Computed values

When co-substituted layered hexagonal GaN (no buckling allowed) with Zn at a cation fraction of 4.17% and O at an anion fraction of 4.17% (stress-free, one quasi-random Ga46Zn2N46O2 cell) is calculated with r2SCAN+rVV10 (remark: not checked against measurements), the energy relative to the wurtzite phase is 462.5 meV per formula unit.

We ran PBEsol on GaN in the NaCl (B1) structure containing 25% scandium on the metal sites (stress-free, one quasi-random Ga36Sc12N48 cell) (remark: the same calculation in r2SCAN+rVV10 missed its lab check) and found that its energy relative to the wurtzite phase is 455.4 meV per formula unit.

When layered hexagonal (held flat) ZnO with Mg on 50% of the cation sites, with the dopants filling adjacent basal planes in turn (stress-free, Zn24Mg24O48 cell) is calculated with PBEsol (remark: not checked against measurements), the energy relative to the wurtzite phase is 13.9 meV per formula unit.

When layered hexagonal (held flat) GaN with O on 6.25% of the anion sites and compensating vacancies on 2.08% of the cation sites (stress-free, Ga47N45O3 cell) is calculated with r2SCAN+rVV10 (remark: not checked against measurements), the energy relative to the wurtzite phase is 450.5 meV per formula unit.